Calculated properties

crystal & space group & system & method & remark & result \\
\hline
WCl6 adsorbed on bare RuAl(110) & - & coverage 1.00 per nm², reacted: split into WCl4 (on Al and Ru) and 2 × Cl (on Al and Ru), 2 W-Cl bonds opened & r2SCAN+rVV10 & this method missed its lab check; other products may be lower & reactive adsorption energy from the gas (negative if exothermic) -6.42 eV \\
dried non-crystalline SiO2 with strained, surface-exposed Si and free OH at an areal density of 1.4 nm⁻² & - & O atom (in C2F3O2; bonded to C, and to Si of the surface) of reacted CF3COOH (split into C2F3O2 (on Si) and H (on O)), adsorption density 0.69 nm⁻² & HSE06 ΔSCF on r2SCAN+rVV10 geometries & not checked against measurements; one small patch, and a learned potential made the glass; the surface is metastable, as it has a lower form; other products may be lower & ΔEB(O 1s) relative to C-bonded O in CF3COOH gas 0.32 eV \\
antipolar o-ZrO2 (Pbca) with 3.12% Sr cation substitution compensated by 1.56% vacancies on the O sublattice & - & film constrained in plane to the (001) net of the polar phase, biaxially strained by +2%, own lowest-energy orientation, alloy modeled by one Zr31SrO63 SQS & r2SCAN+rVV10 & - & mean qB(Sr) 1.61 e; mean qB(Zr) 2.68 e; mean qB(O) -1.35 e \\
Ga_Hf point defect close to the interface of amorphous HfO2 on amorphous InGaZn4O7 & - & site in the amorphous HfO2 film, 3.8 Å off interface 1, CN = 7 (O) & HSE06 & one site in one model; includes a wider rearrangement of the stack; its depth differs with its charge; this method missed its lab check & thermodynamic transition level ε(+1/-1) relative to the valence band maximum of amorphous InGaZn4O7 1.62 eV; thermodynamic transition level (+1/-1), energy below the conduction band minimum of amorphous InGaZn4O7 0.85 eV; thermodynamic transition level ε(+1/-1) relative to the valence band maximum of amorphous HfO2 1.43 eV; thermodynamic transition level (+1/-1), energy below the conduction band minimum of amorphous HfO2 4.12 eV \\
amorphous HfO2 with 6.7×10¹⁴ F atoms/cm² & - & reaction HfBr3* + F* + HBr(g) → HfBr4* + HF(g) at a top Hf atom (originally bonded to 5 F and 1 O), 1.19 nm² surface cell & ωB97M-V//r2SCAN+rVV10 & not checked against measurements; a state may be metastable; one patch of a glass that a learned potential made; the surface is metastable, as it has a lower form & reaction energy of the ligand uptake step 0.21 eV \\
interstitial H near the interface of SiO2 on Si0.75Ge0.25(001) strained to Si & - & in the Si0.75Ge0.25, 8.3 Å from interface 1, relaxed at charge +1 with bonds to 1 Ge + 1 Si and at charge -1 with bonds to 1 Si & TASK & one site in one model; the same calculation in HSE06 missed its lab check & effective correlation energy U_eff at charge state 0 -0.30 eV \\
Si & Fd-3m & Shockley partial of 30° character, Burgers vector 1/6⟨112⟩, line along ⟨110⟩, glide plane (111), core structure: glide set, with its core atoms paired along the line, dipole array with cores 18 Å apart & HSE06 on r2SCAN geometries & this method missed its lab check & highest occupied level relative to the bulk VBM (bulk band gap 1.15 eV) 0.16 eV; energy of the lowest empty state with respect to the top of the bulk valence band, at a bulk energy gap of 1.15 eV 1.11 eV \\
gaseous triethoxoaluminium (Al(OEt)3) & - & Al atom (bonded to 3 O), isolated molecule & PBEsol ΔSCF on r2SCAN+rVV10 geometries & its lab check passed, but lacked some of these elements; its calibration, in a metal, may not carry over & vacuum-referenced Al 2p3/2 core-level binding energy calibrated against one experimental peak 79.88 eV \\
h-BN & P63/mmc & vacant B site complexed with a vacant N site, measured host lattice constants, roughly C2v-symmetric defect with q = -1 and spin quantum number 1/2 & PBEsol on HSE06 geometries & - & combined contribution of all boron atoms to the net spin magnetisation 0.04 electrons; combined contribution of all nitrogen atoms to the net spin magnetisation 0.96 electrons \\
Cu(acac)2 adsorbed on Al-terminated θ-CuAl2(001) precovered with 1.6 acac per nm² & - & 1.83 nm² cell, acac: acetylacetonate & rev-vdW-DF2 & the surface itself rearranges; the layer rearranges into a higher form than its reference, and a lower one may exist; it may split as it lands & shortest Cu_ads–Cu_surf distance 2.38 angstrom; minimum bond length from adsorbed-species copper to surface aluminum 2.51 angstrom; minimum bond length from adsorbed-species carbon to surface aluminum 2.07 angstrom; minimum bond length from adsorbed-species oxygen to surface aluminum 1.81 angstrom; maximum C-C bond length within the adsorbate 1.54 angstrom; r_max(C–O), adsorbate-internal bonds 1.52 angstrom \\
anatase TiO2 with 1 Sn for Ti in 8 formula units & - & (101) film at -2% biaxial strain, space group Cm, the ideal anatase cell's axes & r2SCAN+rVV10 & this method missed its lab check; r2SCAN+rVV10 missed a lab check of how strain shifts anatase's soft mode & soft phonon frequency for polarization along a 116 cm-1; soft-mode frequency along the b axis 156 cm-1; wavenumber of the soft transverse optical phonon polarised along c 316 cm-1; Δε_soft/ε_ion along a 0.11; fractional soft-mode contribution to ε_ion along b 0.11; c-axis soft-mode contribution normalized to the c-axis ionic dielectric constant 0.31 \\
cyclo[C(CH3)CH2CH2CHCH] adsorbed on Rh(111) & - & - & optB88-vdW//rev-vdW-DF2 & the same calculation in rev-vdW-DF2 missed its lab check & ΔEf [CH4(g)/H2(g) reference] 4.06 eV \\
decomposition of adsorbed CH3CH(C)NC(CH3)N to adsorbed CH3C(N)N and adsorbed CH3CHC on the Co(0001) surface & - & - & harmonic transition-state theory on r2SCAN+rVV10//rev-vdW-DF2 & the same calculation in rev-vdW-DF2 missed its lab check on barriers & log10 k_fwd (s⁻¹) at 200 °C 8.9; log10 k_fwd (s⁻¹) at 300 °C 9.7; log10 k_fwd (s⁻¹) at 400 °C 10.2; log10 kb (s⁻¹ per site, unit coverages) at 300 °C 5.1 \\
bare ruthenium(0001) & - & HfI4 adsorbed on a full inhibitor layer of butylphosphonic acid (bound by BuPO3H2 → PC4H10O3* + ½ H2; 5.7 per nm²), 1.57 nm² supercell & r2SCAN+rVV10 & the reference layer relaxed to a lower form & closest approach of the molecule's I to any inhibitor H atom 3.27 angstrom; vertical position of the precursor's Hf atom relative to the topmost non-hydrogen atom of the unperturbed layer, positive above 2.7 angstrom; Bader charge of the adsorbate -0.08 e \\
gaseous Cu(NH3) & - & name: amminecopper & ωB97M-V without VV10//ωB97X-D3(BJ) & not checked against measurements & electronic contribution to the mean static polarizability 12.0 Å³ \\
intermediate in the aqueous cleavage of the Si-O bond of Si(OH)F2-OSiH3 (a cluster model of SiO2) by water (helped by F⁻) & - & 3 further explicit waters, etchant at 1 mol/L, associative path; at this point: adduct & B3LYP-D4/C-PCM & - & r(Si–O_leaving) 1.688 angstrom \\
gas-phase dissociative ionization e⁻ + SiMe3(dmae) → SiMe3 + dmae⁺ (rearranged) + 2 e⁻ & - & dmae: 2-dimethylaminoethoxo & B2GP-PLYP-D3(BJ)//ωB97X-D3(BJ) & not checked against measurements & thermochemical threshold at 0 K 9.81 eV \\
the transition state of the gas-phase protolysis TiI4 + (CH3)2NNH2 → Ti(CH3N(CH3)NH)I3 + HI & - & singlet path & ωB97X-D3(BJ) & - & H-I distance (forming bond) 2.13 angstrom; Mayer bond order of the forming H-I bond 0.49 \\
aqueous-phase scission of the germanium–oxygen bond in Ge(OGeH3)(OH)2-OGeH3 (a molecular model for GeO2) by the F⁻ ion & - & associative pathway, 3 additional explicit waters, etchant concentration 1 mol/L & ωB97M-V/SMD//B3LYP-D4 & this method missed its lab check & Gibbs free energy of the reactant complex relative to the separated reactants at 25 °C 20.8 kJ mol⁻¹; G_rel of the 1st TS (forming Ge–F bond, 25 °C, zero at separated reactants) 27.4 kJ mol⁻¹; free energy of the adduct intermediate relative to the isolated reactants at 25 °C 14.1 kJ mol⁻¹; free energy of the second transition state (Ge–O bond breaking and 2 hydrogen transfers) with respect to the isolated reactants at 25 °C 71.3 kJ mol⁻¹; relative Gibbs energy of the post-reaction complex (25 °C, separated reactants as zero) 19.9 kJ mol⁻¹ \\
polar orthorhombic (Pca21) ZrO2 with Pr on 6.25% of the cation sites and compensating vacancies on 1.56% of the O sites & - & σ = 0, single SQS configuration, Zr30Pr2O63 & r2SCAN+rVV10 & not checked against measurements & average ion-clamped dielectric constant ε∞ 5.00 \\
Ge3≡Ge• center near the Ge(001)/nitrided GeO2 interface & - & 0.9 Å from interface 1 on the Ge side & r²SCAN & one site in one model; shallow levels aren't counted & q for all EF within the Ge band gap -1 e \\
β-phase Si3N4 (10-10) surface with areal densities of 4.5 NH2/nm² and 4.5 NH/nm² & - & band of the N-H stretch of NH bonded to two Si (6 modes per cell), cell area 1.3 nm² & rev-vdW-DF2 & - & mean bond distance of the stretching bonds 1.023 angstrom \\
gas-phase reaction Fe(chd)(CO)3 → Fe(chd)(CO)2 + CO & - & chd: 1,3-cyclohexadiene & CCSD(T)//PBE0-D3(BJ) & a ground state's spin is unsure; a large T1 diagnostic & bond dissociation enthalpy at 298 K 184.5 kJ mol⁻¹ \\
parallel-aligned WS2 bilayer undergoing in-plane interlayer translation from AbA BcB to AbA CaC registry & - & with +2% biaxial strain applied, stacking notation starts at the bottom, capitals mark anions & rev-vdW-DF2 & not checked against measurements & lattice parameter fixed to that of the isolated monolayer at the same strain 3.234 angstrom; change in the electrostatic potential rise from the vacuum below to the vacuum above 135.5 mV; 2D ferroelectric polarization (half the magnitude of the out-of-plane dipole change per area on switching) 0.600 pC/m; 2D elastic stiffness c11 (single layer) 129.6 N/m; 2D elastic stiffness c12 (single layer) 27.4 N/m \\